{"formula": "monoclinic TaNbW₂Se₃S₅", "sg": "#6", "xc": "PBE+D3(BJ)", "density of electronic states g(E) within roughly 0.4 eV on either side of the Fermi level [states/eV per atom]": 0.365, "excess enthalpy over a mechanical mixture of Pmm2 TaNbW₂Se₈ and Pmm2 TaNbW₂S₈ [meV/atom]": -3.481}
{"formula": "AgCuAl", "sg": "Imm2", "xc": "r2SCAN+D4", "density of electronic states g(E) within roughly 0.4 eV on either side of the Fermi level [states/eV per atom]": 0.220}